Simulation summary

crystal; space group; case; theory; remark; result
the gas-phase dissociation GeCl3(OH)⁻ → GeCl3⁻ + OH; -; -; ωB97M-V//ωB97X-D3(BJ); not checked against measurements; energy of dissociation at 0 K 1.92 eV
gas-phase ion-pair formation e⁻ + thd → (CH3)3CCCHC(O)C(CH3)3⁺ + O⁻ + e⁻; -; parent molecule: the neutral radical of the 2,2,6,6-tetramethyl-3,5-heptanedionato ligand; ωB97M-V//ωB97X-D3(BJ); not checked against measurements; thermochemical threshold at 0 K 10.79 eV
gas-phase dissociative electron attachment e⁻ + SiMe(OEt) → SiMe⁻ + OEt; -; -; ωB97M-V//ωB97X-D3(BJ); "not checked against measurements; a structure keeps a stray imaginary mode"; thermochemical threshold at 0 K 4.01 eV
the reaction Si2H6* → SiH3SiH2* + H* on Si/Ti-terminated C54-TiSi2(131) (axes a < b < c); -; -; harmonic transition-state theory on rev-vdW-DF2; this method missed its lab check on barriers; "log10 k_f(200 °C) in s⁻¹ 13.0; log10 k_f(300 °C) in s⁻¹ 13.0; log10 k_f(400 °C) in s⁻¹ 13.0; log10 of the probability of reaction per surface impingement from the gas at 300 °C 0.0"
amorphous In2O3; -; "In atom (bonded to 5 O; 3.55 Å from the defect) at interstitial H (charge -1; as a hydroxyl; nearest metals In at 2.6 Å, In at 2.7 Å, In at 2.8 Å, In at 2.9 Å and In at 2.9 Å)"; LAK on r2SCAN geometries; "such values missed their lab check, which had only other elements; a learned potential made the glass; it may ionize in a larger cell; metals trap two of the electrons, and in HSE06 such forms are almost never as stable as charge +1; includes a lasting rearrangement of the glass"; C_Q (e²qQ/h) of ¹¹⁵In 271 MHz
amorphous InGaZnO4; -; "Ga atom (bonded to 4 O; 3.25 Å from the defect) at interstitial H (charge -1; as H on metal; nearest metals Ga at 1.6 Å, Zn at 1.8 Å, Ga at 2.9 Å, In at 3.0 Å and Ga at 3.2 Å)"; r2SCAN; "such values missed their lab check; a learned potential made the glass; usually not the lowest form at this charge"; "gallium-71 quadrupolar coupling C_Q 14.7 MHz; asymmetry η_Q of the quadrupole coupling tensor 0.71"
the gas-phase dissociative electron attachment e⁻ + GaH(NH3) → Ga(NH3)⁻ (as loosely held pieces) + H; -; -; ωB97M-V//ωB97X-D3(BJ); not checked against measurements; thermochemical threshold at 0 K 2.81 eV
rhodium silicide; Pnma; (201) surface plane, outer planes as cut: RhSi/Rh/Si/Si at depths of 0.0/0.3/0.6/1.0 Å, axes: 5.6 × 3.1 × 6.4 Å; r2SCAN+rVV10//rev-vdW-DF2; not checked against measurements; γ_surf 2.73 J/m2
BF3 adsorbed on Mo(110)-(2×1)-O with 0.5 ML O in threefold hollows; -; coverage 0.89 × 10¹⁴ cm⁻², molecular state; r2SCAN+rVV10; -; "shortest F_ads–Mo_surf bond distance 2.22 Å; shortest B_ads–O_surf bond distance 1.53 Å; largest change in boron-fluorine bond length on adsorption 0.183 Å"
Li and P co-doped wurtzite AlN (12.5% and 12.5% of cation sites, respectively); -; cell and ions relaxed to zero stress, single Al36Li6P6N48 SQS cell; HSE06; the same calculation in r2SCAN+rVV10 missed its lab check; "ε_xx^∞ (x ⊥ c) 4.27; ε_∞,∥ 4.44"
TiN (100), bare; -; "bis(ethylcyclopentadienyl)ruthenium adsorbed on a full inhibitor layer of isopropanol (bound by iPrOH → C3H7O* + ½ H2; 5.0 per nm²), less one molecule per cell,, 1.78 nm² surface unit cell"; rev-vdW-DF2//r2SCAN+rVV10; not checked against measurements; molecular adsorption energy (negative if bound) -0.68 eV
alpha-tin monoxide; P4/nmm; substitutional gallium impurity at the tin site; HSE06; -; "nearest-neighbor Ga-O distance (charge state -1) 2.21 Å; Ga off-site displacement, q = -1 0.02 Å"
lithium monoboride; P6_3/mmc; r²SCAN geometry; HSE06; the lattice has imaginary phonons at 295 K in one or more functionals; mean Fermi velocity v_F 9.45 ×10⁵ m/s
the gas-phase reaction ScCl2(NMe2) → ScCl2 + NMe2; -; -; PBE0-D3(BJ); -; "d(Sc-N) to the leaving ligand in the reactant 1.937 Å; Wiberg-Mayer bond order to the leaving group (total) 1.06; compliance-based force constant of the bond that breaks 315 N/m; net Bader charge on the leaving group in the reactant -0.53 e; unrelaxed electronic dissociation energy 377 kJ/mol"
gas-phase reaction BH2(NHMe) → BH2 + NHMe; -; -; a collision-limit estimate on r2SCAN-D4//PBE0-D3(BJ); not checked against measurements; "log10(k∞,max/s⁻¹) at 200 °C -41.1; log10(k∞,max/s⁻¹) at 300 °C -30.6; log10(k∞,max/s⁻¹) at 400 °C -23.2"
α-cristobalite SiO2(101) slab with single (Q3) silanols at a coverage of 4.9 nm⁻²; -; "N atom (in C10H23MoN3; bonded to C and Mo; accepting an H bond from O; one of 2 alike) of the adsorbed product of the step O-Mo(NtBu)2(NMe2)* + O → O-Mo(NtBu)2(NMeCH2)* + OH (earlier: Mo(NtBu)2(NMe2)2 binds at O-H and loses NMe2 as HNMe2), adsorbed at a surface density of 0.61 × 10¹⁴ per cm²"; PBEsol ΔSCF on r2SCAN+rVV10 geometries; "not checked against measurements; the product may have lower forms"; core-level N 1s binding-energy shift (relative to N bonded to C and Mo in gaseous Mo(NtBu)2(NMe2)2) 0.61 eV
amorphous In-Ga-Zn-O (In:Ga:Zn = 3:1:2); -; "O atom (bonded to 4 In; 2.78 Å from the defect) at interstitial H (charge +1; as a hydroxyl; nearest metals In at 2.4 Å, In at 2.6 Å, In at 2.8 Å, In at 2.9 Å and In at 3.4 Å)"; LAK on r2SCAN geometries; "such values missed their lab check; a learned potential made the glass"; ¹⁷O quadrupolar coupling constant C_Q 1.64 MHz
gas-phase ion-pair formation e⁻ + InMe2Ph → InMePh⁺ + CH3⁻ + e⁻; -; -; r2SCAN-D4//ωB97X-D3(BJ); not checked against measurements; thermochemical threshold at 0 K 8.40 eV
amorphous In-Ga-Zn-O (In:Ga:Zn = 2:2:1); -; Ga atom (bonded to 5 O at 1.84 to 2.08 Å), quenched sample no. 4, free of defects; LAK on r2SCAN geometries; "such values missed their lab check; a learned potential made the glass"; gallium-71 quadrupolar coupling C_Q -13.0 MHz
H-precovered Si(001)-(2×1), reaction site excepted, with one Ge atom in the subsurface directly under the site; -; reaction SiHCl3(g) → SiHCl2* + Cl* (dissociative adsorption) at the two atoms of one dimer (bare Si and bare Si), surface cell area 2.36 nm²; transition-state theory on rev-vdW-DF2//r2SCAN+rVV10; r2SCAN+rVV10 missed its lab check on barriers; "log₁₀ of the rate of crossing the barrier from the gas, per free site, in s⁻¹, at p = 1 Torr and T = 400 °C 1.8; log₁₀ of the rate of crossing the barrier from the gas, per free site, in s⁻¹, at p = 1 Torr and T = 600 °C 1.7; log₁₀ of the rate of crossing the barrier from the gas, per free site, in s⁻¹, at p = 1 Torr and T = 800 °C 1.7; log₁₀ of the rate of crossing the barrier from the gas, per free site, in s⁻¹, at p = 1 Torr and T = 1000 °C 1.7; log₁₀ of the first-order rate constant for reaction from the adsorbed state, in s⁻¹, at 400 °C 10.4; log₁₀ of the first-order rate constant for reaction from the adsorbed state, in s⁻¹, at 600 °C 10.7"
gaseous nBuSH; -; name: 1-butanethiol; ωB97X-D3(BJ); -; zero-point vibrational energy 3.625 eV
dissociative ionization of gas-phase GeOBr by electron impact to give GeBr⁺ + O + 2e⁻; -; -; ωB97M-V//ωB97X-D3(BJ); not checked against measurements; thermochemical threshold at 0 K 11.23 eV
gas-phase dissociative ionization e⁻ + HfCpF3 → HfCpF2⁺ + F + 2 e⁻; -; -; ωB97M-V//ωB97X-D3(BJ); not checked against measurements; thermochemical threshold at 0 K 13.44 eV
acetylacetone (enol) adsorbed on hydroxylated wurtzite ZnO(0001), with 5.6 bridging OH per nm²; -; coverage 0.92 per nm², reacted: split into C5H7O2 (on Zn) and H (on O), 1 O-H bond opened; r2SCAN+rVV10; "not checked against measurements; the slab has an unscreened polarization field; other products may be lower"; E_ads for reactive adsorption from the gas phase (negative if exothermic) -2.19 eV
amorphous In-Zn mixed oxide with a molar In-to-Zn ratio of 1:3; -; "In atom (bonded to 6 O; 3.77 Å from the defect) at an O vacancy (charge 0; the missing O was bonded to 1 In and 3 Zn; nearest metals Zn at 1.7 Å, In at 1.9 Å, Zn at 2.1 Å, Zn at 2.4 Å and Zn at 3.2 Å)"; r2SCAN; "not checked against measurements; a learned potential made the glass; it may ionize in a larger cell; with the core hole its sign may differ"; "initial-state In 1s core-level shift (CLS) from the mean In binding energy in the defect-free film -0.21 eV; initial-state In 1s core-level shift (CLS) from the same atom's binding energy in the pristine structure -0.03 eV"
the gas-phase dissociative electron attachment e⁻ + AsI2 → AsI⁻ + I; -; -; B2GP-PLYP-D3(BJ)//ωB97X-D3(BJ); not checked against measurements; thermochemical threshold at 0 K 0.55 eV
Si(001)-(2×1), bare except at the reaction site; -; "reaction SbH* → Sb* + H* (decomposition of an adsorbed fragment; the group's H moves to a surface Si atom that is two bonds from its site) bridging the two atoms of one dimer (Si and Si), surface cell area 2.36 nm²"; RPBE//r2SCAN+rVV10; not checked against measurements; reaction energy (ΔE_rxn) -0.40 eV
an isolated pair of neutral Mn and Sn atoms; -; lowest electronic state found, relative to the separate atoms; scalar-relativistic LDA; not checked against measurements; "interaction energy at a separation of 0.3 Å 7970.8 eV; interaction energy at a separation of 0.35 Å 5369.7 eV; interaction energy at a separation of 0.4 Å 3752.2 eV; interaction energy at a separation of 0.45 Å 2711.0 eV; interaction energy at a separation of 0.5 Å 1988.2 eV; interaction energy at a separation of 0.6 Å 1062.5 eV"
SiH3(NEt2) adsorbed on fluorinated α-Al2O3(0001), with 15.3 bridging F per nm²; -; coverage 0.73 × 10¹⁴ cm⁻², molecular state; r2SCAN+rVV10; -; "surface distortion energy 0.01 eV; deformation energy of the adsorbate 0.04 eV; interaction energy of the strained adsorbate and surface in the distortion/interaction analysis -0.49 eV; nonlocal dispersion contribution to the adsorption energy -0.35 eV"
a (001) superlattice of anatase TiO2 and GeO2; -; 2 and 2 cation planes in turn, stress-free, space group P21/m, the ideal anatase cell's axes a ≤ b; LDA; not checked against measurements; "cell length a 3.661 Å; length of lattice vector b 3.696 Å; lattice parameter c 9.483 Å; cell volume per formula unit 32.07 Å^3; max. cell-angle deviation from 90° 1.6 °"
amorphous In-Ga-Zn oxide (In:Ga:Zn = 1:3:2); -; "O atom (bonded to 2 Ga and 1 Zn; 2.69 Å from the defect) at an O vacancy (charge 0; the missing O was bonded to 1 In, 1 Ga and 1 Zn; nearest metals Zn at 1.7 Å, In at 2.0 Å, Ga at 2.6 Å, Zn at 3.2 Å and Ga at 3.6 Å)"; r2SCAN; "not checked against measurements; a learned potential made the glass; with the core hole its sign may differ"; "initial-state O 1s core-level shift (CLS) from the mean O binding energy in the defect-free film 0.28 eV; initial-state O 1s core-level shift (CLS) from the same atom's binding energy in the pristine structure 0.13 eV"
gaseous SiI(NMe2)3; -; name: tris(dimethylamino)iodosilane; B2GP-PLYP-D3(BJ)//ωB97X-D3(BJ); not checked against measurements; "VIE 8.18 eV; adiabatic IE 7.50 eV"